First-principles data

crystal	symmetry	case	functional	surface energy [J/m²]	measured
intermetallic RhZn₅	Immm	(0 1 1) surface plane, terminated by half a layer of Zn over Zn and Zn	DFT-r2SCAN	1.14	-
barium aluminum selenide BaAl₂Se₄	Cccm	(0 1 0) surface plane, terminated by half a layer of Ba over Se	r²SCAN+rVV10	0.51	-
molybdenum silicide Mo₃Si₄	I4/mmm	(1 0 1) surface plane, terminated by Si over Mo, Si, Mo, Si and Mo	DFT-r2SCAN	2.64	-
FeGa4Al	I4/mcm	(101) surface, ending in half a plane of Ga2Al over Ga, Fe, Ga, Ga2Al and Ga	DFT-r2SCAN	1.10	-
MgZn2-type Re₂Nd	-	(10-10) surface plane, terminated by Nd₂Re over 2 Re	DFT-r2SCAN	1.61	-
L12 Pt₃Y	-	(1 1 0) surface plane, terminated by half a layer of Pt over YPt	DFT-r2SCAN	1.88	-
Al₂Ca₄Si₂O₁₁	C2	(1 0 0) surface plane, terminated by Ca over half a layer of O and O	DFT-r2SCAN	1.47	-
Bi₂OS₂	Cmc2₁	(1 5 0) surface plane, terminated by BiS over Bi	DFT-r2SCAN	0.35	-
yttrium molybdenum carbide Y₂Mo₂C₃	C2/m	(0 0 1) surface plane, terminated by Mo over C	DFT-r2SCAN	1.88	-
intermetallic PdAuZn₂	P4/mmm	(1 0 0) surface plane, terminated by half a layer of Zn over PdAu	DFT-r2SCAN	1.31	-
yttrium aluminum carbide Y₃AlC₃	Pmma	(2 1 0) surface plane, terminated by Y₃AlC₃ over Y₃AlC₃	r²SCAN+rVV10	1.24	-
intermetallic TaRuRhZn	F-43m	(1 1 0) surface plane, terminated by TaRuRhZn over TaRuRhZn	DFT-r2SCAN	2.60	-
Sn₃GeO₅	P2₁	(1 0 1) surface plane, terminated by Sn over Sn and 2 O	DFT-r2SCAN	0.17	-
sphalerite ZnSe	-	(1 1 0) surface plane, terminated by ZnSe over ZnSe	DFT-r2SCAN	0.43	surface energy 0.6 J/m² ((110) face, fracture energy, fracture experiments)
intermetallic PdSn₃	Cmce	(1 1 0) surface plane, terminated by half a layer of Sn over Pd	DFT-r2SCAN	0.65	-
intermetallic Sc₂Mg₂Ag	I4/mmm	(0 0 1) surface plane, terminated by Mg over Sc	DFT-r2SCAN	0.84	-
barium vanadium selenide Ba₂VSe₄	P2₁/m	(0 1 0) surface plane, terminated by Se over Ba₂VSe₂	r²SCAN+rVV10	0.42	-
BaSnAs₂O₈	C2/m	(1 1 -2) surface plane, terminated by O over O and O	DFT-r2SCAN	0.68	-
C14 MgCo2	P63/mmc	(0001) surface, ending in half a plane of Co over Mg	DFT-r2SCAN	1.77	-
SrFeP2O7	P21/c	(011) surface, ending in Sr over half a plane of O, Fe and O	r²SCAN+U	0.79	-
TaPt3	Pmmn	(010) surface, ending in half a plane of Pt over TaPt	DFT-r2SCAN	2.40	-
hafnium niobium carbide Hf₄NbC₅	R-3m	(0001) surface plane, terminated by half a layer of Nb over C	DFT-r2SCAN	3.95	-
intermetallic Ag₂Zn	I4/mmm	(1 0 1) surface plane, terminated by Ag over Zn	DFT-r2SCAN	1.07	-
K₂Be(SeO₄)₂·2H₂O	P2₁/c	(1 1 0) surface plane, terminated by OH (out of O₃H₃) over H (out of SeH), O (out of O₂H), OH (out of O₂H), Se (out of SeH), O₂H₂ (out of O₃H₃) and 2 O	DFT-r2SCAN	0.31	-